Computed values

Task: estimate the rMS-RPBEl result for a neutral Zr vacancy in Sc2ZrAlC [P4/mmm] (30-atom cell, from the pure elements) (remark: doubtful: it includes the strain energy of another functional's geometry).
Answer: defect formation energy 3.24 eV

Q: What does r²SCAN-L give for the neutral V_Ta defect (site 2 of 2) in ordered HfTaSe₃.₅Te₀.₅ [No. 6] (supercell size: 24 atoms, reference: pure elements) (remark: doubtful: it includes the strain energy of another functional's geometry)?
A: The defect formation energy is 2.59 eV.